First-principles data

* reaction Mo((CH3)3CN)2(N(CH3)2)2(g) + 2/3 (CH3)2NNH2(g) → Mo(s) + 8/3 CH3C(CH3)NH(g) + 5/3 HN(CH3)2(g) + CH3NCH2(g): RPBE//rev-vdW-DF2 (remark: this method missed its lab check, putting depositions too far uphill) electronic reaction energy 0.66 eV, reaction free energy with each gas at 1 bar (200 °C) -2.52 eV, reaction free energy with each gas at 1 bar (300 °C) -3.13 eV, reaction free energy with each gas at 1 bar (400 °C) -3.74 eV
* reaction Rh(acac)(CO)2(g) + 6 HCOOH(g) → Rh(s) + 13 CO(g) + 13/2 H2(g) + 3 H2O(g), acac: acetylacetonate: RPBE//rev-vdW-DF2 (remark: this method missed its lab check, putting depositions too far uphill) electronic reaction energy 12.12 eV, reaction free energy with each gas at 1 bar (200 °C) -0.41 eV, reaction free energy with each gas at 1 bar (300 °C) -2.59 eV, reaction free energy with each gas at 1 bar (400 °C) -4.77 eV
* reaction 1/2 [IrCl3]2(g) + 3 HCOOH(g) → Ir(s) + 3 CO2(g) + 3/2 H2(g) + 3 HCl(g): RPBE//rev-vdW-DF2 (remark: this method missed its lab check, putting depositions too far uphill) electronic reaction energy -2.18 eV, reaction free energy with each gas at 1 bar (200 °C) -5.01 eV, reaction free energy with each gas at 1 bar (300 °C) -5.48 eV, reaction free energy with each gas at 1 bar (400 °C) -5.95 eV
* reaction Ru(acac)2(CO)2(g) + 2 BH3(g) → Ru(s) + 2 BH2OC(CH3)(CHC(CH3)(O))(g) + 1/4 Hacac(g) + 3/4 CO2(g), Hacac: acetylacetone (enol), acac: acetylacetonate: RPBE//rev-vdW-DF2 (remark: this method missed its lab check, putting depositions too far uphill) electronic reaction energy -4.13 eV, reaction free energy with each gas at 1 bar (200 °C) -3.80 eV, reaction free energy with each gas at 1 bar (300 °C) -3.78 eV, reaction free energy with each gas at 1 bar (400 °C) -3.75 eV